DFT results

crystal  symmetry  case  theory  remark  result
reaction Rh(CH2CHCHCH2)(Cp)* → Rh(cyclo[CCHCHCHCH])(CH2CHCHCH2)* + H* on Rh(111) precovered with 7.6 CO per nm²  -  periodic surface cell of 1.57 square nanometres  harmonic transition-state theory on RPBE//rev-vdW-DF2  an adsorbate's ring lies on the surface, and has nearly left its metal; the barrier may be too low, as DFT didn't follow the whole path; may be too fast, as any rise to the separated fragments isn't counted; the reactant is unbound in this method, so this means little  log10 of the forward rate constant in s⁻¹ (200 °C) 5.8; log10 of the forward rate constant in s⁻¹ (300 °C) 7.1; log10 of the forward rate constant in s⁻¹ (400 °C) 8.0
Si(100)-(2×1), with one H on each dimer atom, after adding 2.5 HCl per nm²  -  one impact of a neutral 25 eV Ar atom, incident along the normal, on a line that passes 0.89 Å from H 0.8 Å below the top and 0.40 Å from Si 2.1 Å below the top, slab at 0 K  r2SCAN meta-GGA  not checked against measurements; a longer run might end differently; one trajectory, not a mean  lasting energy change (of the relaxed slab and whatever left it, at rest, over the untouched slab and the free projectile) 3.22 eV
amorphous SiO2 with one OH group to six Si (modelled as Si36O75H6)  -  reaction Si-OH + HBr → Si-Br + H2O of one molecule with one Si-OH bond, at one 1.61 Å bond picked for a low transition state, with the attacked Si bonded to 4 O, and the leaving O to 1 H and 1 Si at an angle of 125° to the bond  transition-state theory on r2SCAN+rVV10  not checked against measurements; the glass is a bond-switching model; the highest of 2 saddles; no tunnelling or back reaction  log10 of the prefactor in s⁻¹ (including the zero-point term, 25 °C) 10.1; log10 of the rate constant in s⁻¹ (once the molecule is beside the bond, 400 °C) 5.2; log10 of the rate per bond in s⁻¹ (in equilibrium with the gas at 1 bar, 400 °C) -0.9; log10 of the prefactor in s⁻¹ (including the zero-point term, 400 °C) 11.1; log10 of the rate constant in s⁻¹ (once the molecule is beside the bond, 900 °C) 8.0; log10 of the rate per bond in s⁻¹ (in equilibrium with the gas at 1 bar, 900 °C) 1.6
clean Si(001)-2×1  -  reaction Bi (adatom) + Si (top layer) → Bi (top layer) + Si (adatom) (an adatom's exchange into the top layer), 2.36 nm² cell  rev-vdW-DF2//r2SCAN+rVV10  not checked against measurements  activation barrier 1.08 eV; reverse barrier 1.21 eV
InGaZnO4 (indium gallium zinc oxide)  P2/m  N–Sn complex (N_O–Sn_In), ordered cation sublattice, In site [6 O, avg. 2.19 Å] and O site [1 Ga + 3 In, avg. 2.15 Å], net moment 1 μB (charge +3) and 2 μB (charge +2), charge +2 in a metastable configuration  HSE06 hybrid DFT  it has rearranged away from the named sites; one charge is never the lowest (negative U); the pair isn't bound at some charges; such energies were too low in their lab check  vertical photoionization energy (electron release from charge +2) 1.65 eV; vertical emission energy if radiative (hole capture at charge +2) 1.37 eV
CoSi2 (cobalt disilicide)  Fm-3m  W–vacancy complex (W_i–Vac_Co), in a hole beside the vacant site  r2SCAN meta-GGA  not checked against measurements  formation energy relative to that of off-center W on Co's site -0.31 eV; formation energy relative to that of W's most stable site (extreme Co-rich limit, where a native defect costs no energy) 1.48 eV; formation energy relative to that of W's most stable site (extreme Si-rich limit, where a native defect costs no energy) 0.39 eV; formation energy relative to that of W's most stable site (chemical potentials midway between their two extremes) 0.86 eV
wurtzite aluminium nitride  -  Sc–vacancy complex (Sc_Al–Vac_Al), spin magnetic moments of 1 and 0 μB in charge states -2 and -3, respectively, metastable in charge state -2  HISS  from an extrapolated curve; such barriers missed their lab check, and real ones can be far lower  classical capture barrier from the configuration-coordinate curves (hole capture at charge -3) 1.88 eV
Cu  Fm-3m  adsorbed atomic B on the (111) surface, unreconstructed, with the B step (close-packed, with a triangular microfacet), on the vicinal (332) surface with terraces 11.7 Å wide, one B per 7.6 Å of step  DFT (PBEsol)  the same calculation in r2SCAN+rVV10 missed its lab check  binding energy to the step (from its best terrace site to its best step site, positive if it gathers at steps) 0.91 eV; change in the step energy per length (on moving the B from the terrace to the step) -120 meV/Å; log10 of the ratio of its best step site's occupancy to its best terrace site's (dilute Boltzmann estimate at 25 °C) 15.3; log10 of the ratio of its best step site's occupancy to its best terrace site's (dilute Boltzmann estimate at 200 °C) 9.6; log10 of the ratio of its best step site's occupancy to its best terrace site's (dilute Boltzmann estimate at 400 °C) 6.8